{"compound": "EuCrO4", "space_group": "I41/amd", "system": "(110) surface, 7.7 Å film", "method": "GGA-PBEsol", "E_surf [J m⁻²]": 0.55}
{"compound": "Cs2PdAuO4", "space_group": "Amm2", "system": "neutral Cs interstitial, 32-atom cell", "method": "r²SCAN-L", "D(E) averaged from about 0.4 eV below to about 0.4 eV above E_F [states/eV per atom]": 0.529}
{"compound": "CrSnO4", "space_group": "I-4m2", "system": "(100) facet, 3.8 Å slab", "method": "GGA-PBEsol", "E_surf [J m⁻²]": 0.69}
{"compound": "CsRbTeF6", "space_group": "P3", "system": "neutral Li_i center, 27 atoms/cell", "method": "DD-RSH-CAM", "calculated E_gap (HOMO-LUMO) [eV]": 4.716, "total spin moment per cell [μB]": 1, "largest atomic spin magnetic moment [μB]": 0.635}
{"compound": "Pd2AgS3", "space_group": "P-3m1", "system": "neutral V_Pd center (6-fold site), 36 atoms/cell", "method": "HSE", "calculated largest E_g near the Fermi energy [eV]": 0.910, "calculated E_gap (HOMO-LUMO) [eV]": 0.000}
{"compound": "Ag2Ga2SSe3", "space_group": "C2", "system": "Al substituting for Ga, 1 in 8", "method": "PET-OMat-S+D3(BJ) (machine-learned potential)", "substitution energy [eV]": -0.72}
{"compound": "Sb4SiSe4S4", "space_group": "Imm2", "method": "MACE-MPA-0 (machine-learned potential)", "remark": "doubtful: it relaxed to a cell whose proportions differ from the given one's by over 8%", "enthalpy of formation [eV/atom]": -0.28}
{"compound": "Ge5S2SeTe2", "space_group": "Cm", "system": "(010) facet, 4.0 Å slab", "method": "GGA-PBEsol", "average nearest-neighbor distance ⟨d_NN⟩ [angstrom]": 2.518, "slab thickness d between the centres of the outermost atoms [angstrom]": 3.631, "shortest interatomic distance [angstrom]": 2.420}
{"compound": "ZnSeF", "space_group": "C2", "system": "(100) facet, 6.8 Å slab", "method": "HSE", "calculated bandgap energy [eV]": 2.28}
{"compound": "Nb3S4", "space_group": "P6_3/m", "system": "B_S center (6-fold site), substitution level 1/16", "method": "HSE", "substitution energy [eV]": 2.62}
{"compound": "Mg4Rh5Ge", "space_group": "P4/mmm", "system": "(110) facet, 6.5 Å slab", "method": "HSE", "D(E) averaged from about 0.2 eV below to about 0.2 eV above E_F [states/eV per atom]": 0.575}
{"compound": "zincblende magnesium selenide", "system": "Ge_Mg center, substitution level 1/27", "method": "GGA-PBEsol", "substitution energy [eV]": 2.81}